First-principles data

Fe2CoMn [P4/mmm] by DFT (PBEsol) => density of states within about 0.2 eV of the Fermi level 1.084 states/eV per atom, mean Fermi velocity 2.129 10⁵ m/s, spin polarisation near the Fermi level 10.84 %, largest spin moment on one atom 2.309 μB
Mo4S7Se [Cm] by PBE+D3(BJ) => computed band gap 0.75 eV